- SrCaFeGeO6 [I-4m2]: HSE06 hybrid DFT net magnetization 0.40 Bohr magnetons per atom